Na12Ti2SiS12 (P-42_1c, tetragonal) (gap: HSE06, wavelength: 589, thickness: 500) was studied in an independent-particle absorption spectrum (r²SCAN, shifted to HSE06's gap), where its calculated height of the onset of absorption above the band gap equals 0.00 eV, its refractive index at 589 nm equals 2.13 and its birefringence at 589 nm equals 0.052. K2SnS3 (Cmc2_1, orthorhombic) (gap: HSE06, wavelength: 589, thickness: 500) was studied in an independent-particle absorption spectrum (r²SCAN+rVV10, shifted to HSE06's gap), where its calculated height of the onset of absorption above the band gap equals 0.24 eV, its spread of the onset of absorption between polarisations equals 0.60 eV, its absorption coefficient at 589 nm equals 0.00 per μm, its limiting solar efficiency of a film 500 nm thick equals 9.1 %, its refractive index at 589 nm equals 2.17 and its birefringence at 589 nm equals 0.204. Within r²SCAN+rVV10, GaTeI (Pnnm, orthorhombic) (gap: own, wavelength: 2000, thickness: 500) is found to have a calculated height of the onset of absorption above the band gap of 0.16 eV, a calculated Kane energy of the transition across the least direct gap of 0.00 eV, a spread of the onset of absorption between polarisations of 0.26 eV, an absorption coefficient at 2000 nm of 0.00 per μm, a limiting solar efficiency of a film 500 nm thick of 20.4 % and a refractive index at 2000 nm of 2.76. Within GGA-PBEsol, In2Se2S (Cc, monoclinic) (gap: own, wavelength: 589, thickness: 500) is found to have a calculated height of the onset of absorption above the band gap of 0.11 eV, a calculated Kane energy of the transition across the least direct gap of 3.89 eV, a spread of the onset of absorption between polarisations of 0.31 eV, an absorption coefficient at 589 nm of 7.84 per μm, a limiting solar efficiency of a film 500 nm thick of 26.6 % and a refractive index at 589 nm of 3.33. Within an independent-particle absorption spectrum (r²SCAN+rVV10, shifted to G0W0's gap), Be(OH)2 (P212121) (gap: G0W0, wavelength: 157, thickness: 500) is found to have a calculated height of the onset of absorption above the band gap of 0.38 eV, a refractive index at 157 nm of 1.59 and a birefringence at 157 nm of 0.032. As measured, it has a refractive index of 1.544 (behoite (β), mean or single listed index). Within an independent-particle absorption spectrum (r²SCAN+rVV10, shifted to G0W0's gap), Zn4SbPI2 (I-4) (gap: G0W0, wavelength: 1550, thickness: 500) is found to have a calculated height of the onset of absorption above the band gap of 0.05 eV, a refractive index at 1550 nm of 2.60 and a birefringence at 1550 nm of 0.024. Within an independent-particle absorption spectrum (r²SCAN, shifted to HSE06's gap), SnS (P2_1/m, monoclinic) (gap: HSE06, wavelength: 589, thickness: 500) is found to have a calculated height of the onset of absorption above the band gap of 0.58 eV, a spread of the onset of absorption between polarisations of 0.18 eV, an absorption coefficient at 589 nm of 26.34 per μm, a limiting solar efficiency of a film 500 nm thick of 12.6 %, a refractive index at 589 nm of 5.29 and a birefringence at 589 nm of 1.166. When SnS (orthorhombic) is measured, the refractive index is 3.6 (single crystal, infrared, extrapolated to zero wavelength, excluding lattice and free-carrier parts, infrared reflection). KNaLuF5 (C222_1, orthorhombic) (gap: HSE06, wavelength: 589, thickness: 500) was studied in an independent-particle absorption spectrum (r²SCAN+rVV10, shifted to HSE06's gap), where its calculated height of the onset of absorption above the band gap equals 0.20 eV, its spread of the onset of absorption between polarisations equals 0.25 eV, its absorption coefficient at 589 nm equals 0.00 per μm, its limiting solar efficiency of a film 500 nm thick equals 0.0 %, its refractive index at 589 nm equals 1.44 and its birefringence at 589 nm equals 0.009. SbS2 (C2/m, monoclinic) (gap: HSE06, wavelength: 589, thickness: 500) was studied in an independent-particle absorption spectrum (r²SCAN+rVV10, shifted to HSE06's gap), where its calculated height of the onset of absorption above the band gap equals 0.68 eV, its spread of the onset of absorption between polarisations equals 0.16 eV, its absorption coefficient at 589 nm equals 0.00 per μm, its limiting solar efficiency of a film 500 nm thick equals 8.8 %, its refractive index at 589 nm equals 3.35 and its birefringence at 589 nm equals 0.951. Within an independent-particle absorption spectrum (r²SCAN, shifted to HSE06's gap), Ca(OH)F (P213) (gap: HSE06, wavelength: 193, thickness: 500) is found to have a calculated height of the onset of absorption above the band gap of 0.03 eV, a refractive index at 193 nm of 1.67 and a birefringence at 193 nm of 0.000. Within an independent-particle absorption spectrum (r²SCAN, shifted to HSE06's gap), CsTl(NO3)2 (R3m) (gap: HSE06, wavelength: 589, thickness: 500) is found to have a calculated height of the onset of absorption above the band gap of 0.55 eV, a spread of the onset of absorption between polarisations of 0.36 eV, an absorption coefficient at 589 nm of 0.00 per μm, a limiting solar efficiency of a film 500 nm thick of 0.0 % and a Abbe number of 35.2. NaAgTa2O6 (R3, rhombohedral) (gap: HSE06, wavelength: 1310, thickness: 500) was studied in an independent-particle absorption spectrum (r²SCAN, shifted to HSE06's gap), where its calculated height of the onset of absorption above the band gap equals 0.11 eV, its spread of the onset of absorption between polarisations equals 0.05 eV, its absorption coefficient at 1310 nm equals 0.00 per μm, its limiting solar efficiency of a film 500 nm thick equals 0.4 %, its refractive index at 1310 nm equals 2.18 and its birefringence at 1310 nm equals 0.012. Within an independent-particle absorption spectrum (r²SCAN, shifted to HSE06's gap), BaBO2(OH) (P2_1/c, monoclinic) (gap: HSE06, wavelength: 589, thickness: 500) is found to have a calculated height of the onset of absorption above the band gap of 0.49 eV, a refractive index at 589 nm of 1.72 and a birefringence at 589 nm of 0.120. Within an independent-particle absorption spectrum (r²SCAN+rVV10, shifted to G0W0's gap), CsLiBe2Cl6 (P1, triclinic) (gap: G0W0, wavelength: 157, thickness: 500) is found to have a calculated height of the onset of absorption above the band gap of 0.23 eV, a refractive index at 157 nm of 1.84 and a birefringence at 157 nm of 0.014. K2Pd3Te4 (R-3m, rhombohedral) (gap: HSE06, wavelength: 589, thickness: 500) was studied in an independent-particle absorption spectrum (r²SCAN+rVV10, shifted to HSE06's gap), where its calculated height of the onset of absorption above the band gap equals 0.68 eV, its spread of the onset of absorption between polarisations equals 0.62 eV, its absorption coefficient at 589 nm equals 28.12 per μm, its limiting solar efficiency of a film 500 nm thick equals 17.4 %, its refractive index at 589 nm equals 3.37 and its birefringence at 589 nm equals 1.212. Within an independent-particle absorption spectrum (r²SCAN, shifted to r²SCAN+rVV10's gap), SrSnSeS (Pmm2, orthorhombic) (gap: own, wavelength: 589, thickness: 500) is found to have a calculated height of the onset of absorption above the band gap of 0.07 eV, a spread of the onset of absorption between polarisations of 0.44 eV, an absorption coefficient at 589 nm of 39.36 per μm, a limiting solar efficiency of a film 500 nm thick of 10.8 %, a refractive index at 589 nm of 3.38 and a birefringence at 589 nm of 1.144.